First-principles data

FeTi2O5 (Cmcm), gap: own, wavelength: 589, thickness: 500 by r2SCAN+U → calculated absorption onset relative to the band gap 0.10 eV, calculated Kane energy at the minimum direct band gap 0.03 eV, n at 589 nm 2.58, double refraction for 589 nm light 0.138
chalcopyrite copper aluminum disulfide by an independent-particle absorption spectrum (r2SCAN+rVV10, shifted to HSE06's gap) → calculated absorption onset relative to the band gap 0.25 eV, double refraction for 589 nm light 0.018, n at 589 nm 2.48 [measured: refractive index 2.4 (chalcopyrite)]
ScSbTe3 (Pnma) by an independent-particle absorption spectrum (r2SCAN+D4, shifted to HSE06's gap) → calculated absorption onset relative to the band gap 0.16 eV, double refraction for 589 nm light 1.025, n at 589 nm 4.71
V3MoO6 (R3), gap: own, wavelength: 589, thickness: 50 by r²SCAN → calculated absorption onset relative to the band gap 0.22 eV, n at 589 nm 2.36, double refraction for 589 nm light 0.850